crystal, space group, theory, undoped carriers of each sign (900 K) [per cm³]
Al5Sb3Te3, Pmm2, HSE06 + spin-orbit coupling, 1.3e+16